Calculated properties

Within rev-vdW-DF2, Ti(C2H4)F3 adsorbed on Al-terminated Al3Ti(110) is found to have a d_Ti–H of the adsorbed species of 2.15 angstrom and a maximum Ti-F bond length within the adsorbate of 2.05 angstrom.